Ru self-diffusion in bulk hcp Ru was studied in r2SCAN (remark: this method missed its lab check), where its migration barrier of the Ru vacancy equals 2.38 eV and its migration barrier of the Ru self-interstitial equals 0.00 eV.